Bi$_{2}$FInO$_{4}$ (C2/m) by PBEsol => shear sound speed (polycrystalline) 1.726 km/s, Debye temperature derived from elastic moduli 241.2 K
BeSe$_{3}$Te$_{2}$Zn$_{4}$ (Imm2) by PBEsol => shear sound speed (polycrystalline) 2.321 km/s, Debye temperature derived from elastic moduli 269.9 K
NiPtSr$_{6}$ (P312) by PBEsol => shear sound speed (polycrystalline) 1.732 km/s, Debye temperature derived from elastic moduli 168.0 K
Sr2Ca4SeTe5 (C2/m) by PET-MAD-S 1.6+D3(BJ) (machine-learned potential) => shear sound speed (polycrystalline) 2.394 km/s, Debye temperature derived from elastic moduli 248.1 K
B$_{6}$MnV (Cm) by MACE-MPA-0 (machine-learned potential) => shear sound speed (polycrystalline) 6.254 km/s, Debye temperature derived from elastic moduli 1050 K
Cu$_{3}$Ni$_{4}$ (I4/mmm) by PBEsol => shear sound speed (polycrystalline) 2.950 km/s, Debye temperature derived from elastic moduli 445.8 K
ordered CuGa$_{2}$S$_{3}$I$_{0.5}$Br$_{0.5}$ (P1) by PET-OMAD-S (machine-learned potential) => shear sound speed (polycrystalline) 2.386 km/s, Debye temperature derived from elastic moduli 284.3 K
ordered Hf$_{0.5}$Ti$_{2.5}$ZrO (I4/mmm) by MACE-MPA-0 (machine-learned potential) => shear sound speed (polycrystalline) 2.615 km/s, Debye temperature derived from elastic moduli 348.5 K
CoPd2PtNi8B4 (Cm) by SevenNet-l3i5 (machine-learned potential) => shear sound speed (polycrystalline) 2.564 km/s, Debye temperature derived from elastic moduli 396.3 K
Al$_{2}$Cu$_{2}$Pd$_{3}$Pt (Fmm2) by PET-OMAD-S (machine-learned potential) => shear sound speed (polycrystalline) 2.464 km/s, Debye temperature derived from elastic moduli 346.0 K
Fe$_{4}$Ir (I4/m) by PBEsol => shear sound speed (polycrystalline) 2.981 km/s, Debye temperature derived from elastic moduli 435.0 K
Cr$_{4}$Fe$_{5}$ (I4/mmm) by PBEsol => shear sound speed (polycrystalline) 3.684 km/s, Debye temperature derived from elastic moduli 552.2 K
Sc8In2AlGa (Imm2) by MACE-MPA-0 (machine-learned potential) => shear sound speed (polycrystalline) 3.211 km/s, Debye temperature derived from elastic moduli 376.7 K
CoFeNi$_{3}$Pt$_{2}$ (P2/m) by EAM (force field) => shear sound speed (polycrystalline) 2.022 km/s, Debye temperature derived from elastic moduli 295.9 K
MgCdZn2Si2O8 (Pm) by SevenNet-0+D3(BJ) (machine-learned potential) => shear sound speed (polycrystalline) 3.337 km/s, Debye temperature derived from elastic moduli 525.6 K
Cs$_{2}$K$_{4}$Pd$_{3}$PtRb$_{2}$Te$_{8}$ (P1) by MACE-MPA-0 (machine-learned potential) => shear sound speed (polycrystalline) 1.234 km/s, Debye temperature derived from elastic moduli 124.6 K
BaO$_{3}$Sr$_{3}$ (R3m) by MACE-MPA-0 (machine-learned potential) => shear sound speed (polycrystalline) 1.839 km/s, Debye temperature derived from elastic moduli 199.2 K
Ag$_{3}$Cd$_{2}$CuS$_{4}$Si$_{2}$Te$_{4}$ (C2) by PET-OMAD-S+D3(BJ) (machine-learned potential) => shear sound speed (polycrystalline) 1.694 km/s, Debye temperature derived from elastic moduli 197.2 K
BiIn$_{6}$Sb$_{2}$Se$_{3}$ (C2/m) by r2SCAN => shear sound speed (polycrystalline) 2.025 km/s, Debye temperature derived from elastic moduli 224.0 K
Au$_{2}$HgY$_{2}$Zn$_{2}$ (C2/m) by PET-MAD-S 1.6 (machine-learned potential) => shear sound speed (polycrystalline) 1.745 km/s, Debye temperature derived from elastic moduli 213.0 K
CdLaMg$_{3}$Sr$_{3}$ (I4mm) by PET-MAD-S 1.6 (machine-learned potential) => shear sound speed (polycrystalline) 1.970 km/s, Debye temperature derived from elastic moduli 200.2 K
Ge$_{2}$Pd$_{2}$PtSiTi$_{3}$ (Amm2) by PET-OMat-S (machine-learned potential) => shear sound speed (polycrystalline) 2.727 km/s, Debye temperature derived from elastic moduli 364.5 K
Co$_{6}$NiTi (Fm$\bar{3}$m) by EAM (force field) => shear sound speed (polycrystalline) 2.728 km/s, Debye temperature derived from elastic moduli 399.3 K
Co$_{4}$Ge$_{2}$HfSi$_{2}$Ta$_{2}$ (Immm) by PET-OMat-S (machine-learned potential) => shear sound speed (polycrystalline) 3.152 km/s, Debye temperature derived from elastic moduli 436.1 K
Zn3Cd5SeTe7 (Pmm2) by Stillinger-Weber (force field) => shear sound speed (polycrystalline) 1.929 km/s, Debye temperature derived from elastic moduli 204.4 K
Sc4SbTe3S (Cm) by PET-OMat-S (machine-learned potential) => shear sound speed (polycrystalline) 2.489 km/s, Debye temperature derived from elastic moduli 276.7 K
FeSbZr (P6$_{3}$mc) by PBEsol => shear sound speed (polycrystalline) 2.813 km/s, Debye temperature derived from elastic moduli 358.2 K
AlGa$_{2}$Li$_{3}$O$_{6}$ (C2/m) by SevenNet-0 (machine-learned potential) => shear sound speed (polycrystalline) 3.883 km/s, Debye temperature derived from elastic moduli 621.3 K
In$_{3}$Mg$_{4}$Pt$_{4}$Zn (P$\bar{4}$3m) by SevenNet-l3i5 (machine-learned potential) => shear sound speed (polycrystalline) 1.071 km/s, Debye temperature derived from elastic moduli 131.5 K
Co$_{6}$Fe$_{6}$NiPd (Amm2) by PET-OMat-S (machine-learned potential) => shear sound speed (polycrystalline) 2.539 km/s, Debye temperature derived from elastic moduli 374.2 K
CaMgO$_{16}$P$_{4}$Sn$_{2}$ (C2/m) by MACE-MPA-0 (machine-learned potential) => shear sound speed (polycrystalline) 3.615 km/s, Debye temperature derived from elastic moduli 509.3 K
N$_{3}$OZr$_{4}$ (Cmmm) by HSE06 => shear sound speed (polycrystalline) 4.303 km/s, Debye temperature derived from elastic moduli 623.7 K